Formula & Space group & Case & Method & Remark & Cell volume per atom [Å³/atom] \\
\hline
SnGe2SiSe8 & P-4 & - & HSE06 hybrid DFT & - & 29.2 \\
In$_{3}$CdBi intermetallic & No. 11 & - & DFT (PBEsol) & - & 26.0 \\
FeCo$_{5}$Ge$_{2}$ (iron cobalt germanide) & No. 139 & - & MACE-MPA-0 (machine-learned potential) & - & 11.7 \\
Ir$_{2}$NiSn intermetallic & No. 123 & - & DFT (PBEsol) & - & 14.5 \\
IrNi$_{5}$ intermetallic & No. 189 & +1.5% biaxial strain in the (0001) plane & MACE-MPA-0 (machine-learned potential) & - & 11.8 \\
Nb$_{2}$CoIrSi$_{2}$ (niobium cobalt iridium silicide) & No. 115 & - & SevenNet-0 (machine-learned potential) & - & 16.4 \\
NbMn$_{8}$Fe$_{3}$ intermetallic & No. 156 & - & r2SCAN meta-GGA & doubtful: it relaxed to a cell whose proportions differ from the given one's by over 8% & 13.7 \\
PbCdSn$_{2}$S$_{4}$ (lead cadmium tin sulfide) & No. 74 & - & PET-OMat-S (machine-learned potential) & - & 24.5 \\
Cs2GeClBr3 & Immm & -1% biaxial strain in the (001) plane & DFT (PBEsol) & - & 35.5 \\
Mg$_{2}$Zn$_{3}$S$_{2}$Te$_{3}$ & No. 160 & - & MACE-MPA-0 (machine-learned potential) & - & 27.4 \\
AlGaS$_{2}$Se & No. 36 & - & rev-vdW-DF2 & - & 20.8 \\
chalcopyrite MgGeP$_{2}$ & - & - & DFT (PBEsol) & - & 21.9 \\